r²SCAN predicts that K2NaZnB5O10 [C2/c] has an electron effective mass along [100] of 0.54 m0, an effective mass of electrons along the ab-plane normal of 0.60 m0 and an electron m* (∥ b) of 0.60 m0.